| Crystal | Space group | Theory | Result |
|---|---|---|---|
| Pt1 Si1 Ti1 | No. 11 | DFT-r2SCAN | mean Bader basin volume (Ti) 10.1 Å³; mean Bader basin volume (Pt) 21.1 Å³; mean Bader basin volume (Si) 13.2 Å³ |
| Cu3TaTeSe2S | Cm | DFT-r2SCAN | electron mass (at 17° from the normal to the ab plane) 0.93 m_e; electron mass (along b) 1.1 m_e; electron mass (at 17° from a) 1.4 m_e |
| Ba2 Ga3 Rh1 | No. 194 | DFT-r2SCAN | width of hyperbolic range 0.00 eV; mean interband ε2 from 800 to 2500 nm 28 |
| Cd2 F7 Li2 Rb1 | No. 139 | DFT-r2SCAN | formation energy -2.73 eV per atom |
| Bi2 Cu2 O4 Sc1 Se2 | No. 139 | r²SCAN+rVV10 | states at Fermi level with spin-orbit coupling 0.19 per eV per atom |
| As1 In1 Se3 | No. 36 | r²SCAN+rVV10 | field gradient Vzz (In) 3.90 ×10²¹ V/m²; field gradient's asymmetry (In) 0.11; quadrupole coupling size (In) 72.7 MHz; highest NQR line (In) 12.1 MHz; field gradient Vzz (As) -5.11 ×10²¹ V/m²; field gradient's asymmetry (As) 0.57 |
| Ca1 Mg1 Pt2 | No. 47 | DFT-r2SCAN | field gradient Vzz (Ca) 3.64 ×10²¹ V/m²; field gradient's asymmetry (Ca) 0.32; quadrupole coupling size (Ca) 3.59 MHz; highest NQR line (Ca) 0.761 MHz; field gradient Vzz (Mg) -0.48 ×10²¹ V/m²; field gradient's asymmetry (Mg) 0.98 |
| Ac1 Nb1 O6 Ra2 | No. 12 | r²SCAN shifted to the HSE06 gap | refractive index at 589 nm (along b) 2.09; refractive index at 589 nm (at 15° from a) 2.09; refractive index at 589 nm (at 20° from c) 2.10 |